At the r²SCAN level, Se on Ge's site at the Lomer edge dislocation in Ge (space group Fd-3m) (Burgers vector 1/2⟨110⟩, line along ⟨110⟩, glide plane (001), core structure: 5/7 ring, one defect per 16.1 Å of line) (remark: this method missed its lab check in Si; may be much too strong, as the cell's other dislocations add to the shear; the crystal between the cell's cores is strongly sheared) shows an Eb to the dislocation (q = 0, Eb > 0 attractive) of 1.30 eV.
At the r²SCAN level, H interstitial at the Ga core of the perfect 60° dislocation in GaAs (gallium monoarsenide) (space group F-43m) (Burgers vector 1/2⟨110⟩, line along ⟨110⟩, glide plane (111), core structure: glide set, with a 5/7 ring and a single period, one defect per 16.0 Å of line) (remark: this method missed its lab check in Si; includes the potential of a charged line, which depends on the cell) shows an Eb to the dislocation (Eb > 0 attractive), EF − E_VBM = 0.16 eV of 0.65 eV and an Eb to the dislocation (Eb > 0 attractive), EF − E_VBM = 0.72 eV of 1.74 eV.
At the HSE06 on r2SCAN geometries level, substitutional Cr on the Si site at the C core of the basal 90° Shockley partial dislocation in SiC (carborundum) (space group P6_3mc) (4H polytype, Burgers vector 1/3⟨1-100⟩, line along ⟨11-20⟩, glide plane (0001), core structure: glide set, with the single-period reconstruction, one defect per 12.3 Å of line) (remark: the same calculation in r2SCAN missed its lab check in Si) shows an Eb to the dislocation (Eb > 0 attractive), EF − E_VBM = 0.51 eV of 1.00 eV and an Eb to the dislocation (Eb > 0 attractive), EF − E_VBM = 2.61 eV of 1.08 eV.
At the HSE06 on r2SCAN geometries level, Te substituting for P at the Ga core of the Lomer edge dislocation in GaP (gallium monophosphide) (space group F-43m) (Burgers vector 1/2⟨110⟩, line along ⟨110⟩, glide plane (001), core structure: 5/7 ring, one defect per 15.4 Å of line) (remark: the same calculation in r2SCAN missed its lab check in Si; includes the potential of a charged line, which depends on the cell; the crystal between the cell's cores is strongly sheared) shows an Eb to the dislocation (q = +1, Eb > 0 attractive) of 1.27 eV.
According to HSE06 on r2SCAN geometries, Ga-site Zn in the core of the 90° Ga-core Shockley partial in GaSb (gallium(III) antimonide) (space group F-43m) (Burgers vector 1/6⟨112⟩, line along ⟨110⟩, glide plane (111), core structure: glide set, with the double-period reconstruction, one defect per 17.3 Å of line) (remark: the same calculation in r2SCAN missed its lab check in Si; only the best place tried, as it's hardly bound or is repelled; includes the potential of a charged line, which depends on the cell; an electronic state is unsure) has an Eb to the dislocation (q = -1, Eb > 0 attractive) of -0.04 eV.